triclinic InSb₂Te (P1̄) by DFT-PBEsol -> formation enthalpy -0.09 eV/atom
ScAgGa (Imm2) by PET-OMat-S (machine-learned potential) -> Hill-averaged shear modulus GH 42.87 GPa, VRH Young's modulus 109.6 GPa, Voigt-Reuss-Hill Poisson ratio ν_VRH 0.278, longitudinal sound velocity vl (polycrystalline) 4.628 km/s, isotropic aggregate VS 2.566 km/s, Debye characteristic temperature from elastic data 319.4 K
hexagonal NaGaSn (P6₃/mmc) by MS2 (remark: doubtful: it includes the strain energy of another functional's geometry) -> formation enthalpy -0.10 eV/atom
trigonal GaAlBP₃ (P3m1), +1.5% biaxial strain in the (0001) plane, other dimensions held by GW (G0W0@HSE06) -> calculated bandgap energy 2.08 eV
tetragonal La₃O₄Br (P4/mmm) by r2SCAN+D4 -> calculated Eg (direct) 3.570 eV
monoclinic Al₂InGa₂As₅ (Cm), -2.4% biaxial strain in the (010) plane by DFT-r2SCAN -> mean atomic volume 23.1 Å³/atom
TiWP2 (P-3m1) by DFT (LDA) -> near-Fermi-level density of states (DOS, window half-width ≈ 0.2 eV) 0.453 states/eV per atom, avg. Fermi velocity vF 3.254 10⁵ m/s
trigonal Fe₂Co (P3̄m1), +3% biaxial strain in the (0001) plane by DFT-r2SCAN -> relative change in the (0001) interplanar spacing -1.286 %
MgZn4Al2 (C2/m) by DFT-HSE06 (remark: doubtful) -> near-Fermi-level density of states (DOS, window half-width ≈ 0.2 eV) 0.280 states/eV per atom
cubic RhLiCu₄ (F4̄3m) by DFT-PBEsol -> formation enthalpy 0.06 eV/atom
orthorhombic TaTiZn₄ (Pmmm) by SevenNet-l3i5 (machine-learned potential) -> mean atomic volume 15.5 Å³/atom
1T-manganese diselenide by HISS -> maximum local spin moment 3.929 μB [expt.: MnSe2 (pyrite, Pa-3): ordered moment 5 μB (for Mn)]
1T-hafnium diselenide by PET-OMat-S+D3(BJ) (machine-learned potential) -> mean atomic volume 24.3 Å³/atom
trigonal IrSF (P3m1), at 2 GPa by vdW-DF-C09 -> lowest zone-centre optic mode frequency (negative when imaginary) 253.3 cm^-1
rhombohedral ordered Ga₀.₈₇₅Al₀.₁₂₅Sb (R3m) by PET-OMAD-S (machine-learned potential) -> bulk modulus 48 GPa
anhydrite (calcium sulfate) (Cmcm), -1.6% uniaxial strain along [100] by PET-OMat-S (machine-learned potential) -> isotropic average of the lattice thermal conductivity tensor at room temperature 4.825 W/m·K, directionally averaged lattice thermal conductivity at room temperature without isotope scattering 4.858 W/m·K [expt.: unstrained CaSO4 (anhydrite, Cmcm): thermal conductivity 5.4 W/(m K) (293 K)]
stannite Ag₂CdSnS₄, on the lattice of Ag2ZnSnS4 by DFT-HSE06 -> calculated bandgap energy 1.43 eV
monoclinic Ag₂MgGeSeTe₃ (Cm) by PET-MAD-S 1.6 (machine-learned potential) -> formation enthalpy -0.38 eV/atom
trigonal TiNbGaC (P3̄m1) by SCAN+rVV10 -> near-Fermi-level density of states (DOS, window half-width ≈ 0.2 eV) 0.318 states/eV per atom
trigonal Rb₆OPo₂ (P3̄m1) by PET-MAD-S 1.6 (machine-learned potential) -> elastic tensor component C44 1.32 GPa, Voigt-Reuss-Hill Poisson ratio ν_VRH 0.355, longitudinal sound velocity vl (polycrystalline) 2.068 km/s, isotropic aggregate VS 0.981 km/s, Debye characteristic temperature from elastic data 97.28 K
tetragonal InGa₂Al₂P₅ (I4̄m2) by DFT-PBEsol -> elastic tensor component C13 61.30 GPa, elastic tensor component C33 122.5 GPa, elastic tensor component C44 57.27 GPa, Voigt-Reuss-Hill Poisson ratio ν_VRH 0.268, hardness (Vickers, empirical estimate) 6.750 GPa, longitudinal sound velocity vl (polycrystalline) 6.246 km/s
tetragonal TiGeO₄ (I4₁/a) by DFT-PBEsol (remark: without LO-TO splitting) -> top zone-centre optical mode 789 cm^-1
orthorhombic RbAu₂PS₄ (I222), on the lattice of RbAu2PSe4 by DFT-HSE06 -> average nearest-neighbor distance ⟨dNN⟩ 2.352 Å, mean S-site bond distance (CN = 2) 2.221 Å
triclinic Ca₃Sn₂GeTe₆ (P1) by PET-MAD-S 1.6 (machine-learned potential) -> bulk modulus 34 GPa
monoclinic NiPt₂Au₉ (C2/m), +3% biaxial strain in the (001) plane by HSE12 (remark: doubtful: the cells may be in different spin or electronic states, so their differences needn't come from the stated change) -> near-Fermi-level density of states (DOS, window half-width ≈ 0.4 eV) 0.324 states/eV per atom, energy relative to the unstrained structure 16.02 meV per atom
rhombohedral MgCd₄Se₃Te₂ (R3m) by PET-MAD-S 1.6 (machine-learned potential) -> lowest zone-centre optic mode frequency (negative when imaginary) 22.85 cm^-1, isotropic average of the lattice thermal conductivity tensor at room temperature 4.408 W/m·K, basal-plane (⊥ c) lattice thermal conductivity at room temperature 4.722 W/m·K, directionally averaged lattice thermal conductivity at room temperature without isotope scattering 4.515 W/m·K
trigonal NbV₃W₂ (P3m1) by PET-MAD-S 1.6 (machine-learned potential) -> bulk modulus 173 GPa
trigonal Y₂ZrN₃ (P3̄m1), at 12 GPa by HSE12s -> mean atomic volume 12.7 Å³/atom
AlBP2 (Cm) by DFT-PBEsol -> longitudinal sound velocity vl (polycrystalline) 8.882 km/s, isotropic aggregate VS 5.222 km/s, Debye characteristic temperature from elastic data 689.0 K
monoclinic Ba₂YZrO₆ (C2/m), +2.4% biaxial strain in the (001) plane by DFT-PBEsol (remark: without LO-TO splitting) -> top zone-centre optical mode 692 cm^-1
orthorhombic SrCaAu₂Zn (Imm2), +2% uniaxial strain along [001] by DFT-r2SCAN -> lowest zone-centre optic mode frequency (negative when imaginary) 54.19 cm^-1
orthorhombic SnTi₃C₂Ge₂ (Pmm2) by DFT-r2SCAN (remark: doubtful: it relaxed to a cell whose proportions differ from the given one's by over 8%; without LO-TO splitting) -> top zone-centre optical mode 612 cm^-1